Calculated properties

According to r²SCAN, the V_Mo–S complex in dimolybdenum carbide in Pbcn, #60 (remark: not checked against measurements; the lowest interstitial has a host atom off its site, which may take a high barrier to reach; in the undisturbed crystal it would dissolve less, bind to vacancies more strongly and perhaps move faster) has a log10 of the vacancy concentration per host atom required to trap 50% of the S at 100 °C of -38.9, a log10 of the vacancy concentration per host atom required to trap 50% of the S at 400 °C of -21.7 and a log10 of the vacancy concentration per host atom required to trap 50% of the S at 800 °C of -13.7.
According to r2SCAN+rVV10 on rescaled r2SCAN geometries, the V_Al–S complex in titanium trialuminide in I4/mmm, #139 (most stable of the nonequivalent Al vacancy sites) (remark: not checked against measurements) has a log10 of the vacancy concentration per host atom required to trap 50% of the S at 100 °C of -64.8, a log10 of the vacancy concentration per host atom required to trap 50% of the S at 400 °C of -36.3 and a log10 of the vacancy concentration per host atom required to trap 50% of the S at 800 °C of -23.1.